Simulation summary

formula	case	method	ZPE(separated products) − ZPE(separated reactants) [eV]
Si(111), with one OH on each top Si atom	etch step (*Si)3Si(OH) + HCl(g) → (*Si)3SiCl + H2O(g) (HCl replacing OH), 1.15 nm² cell	r²SCAN+rVV10	0.05